Computed values

formula  symmetry  method  in-plane electron effective mass [m₀]  density-of-states mass of conduction electrons [m₀]  N_C (300 K) [per cm³]  ΔE to next CB [eV]  effective mass of a hole (m*_h) [m₀]  in-plane hole mass [m₀]
ZrGeTeSe3  Cmc21  r2SCAN+rVV10  0.59  1.4  4.1e+19  0.00  0.63  0.61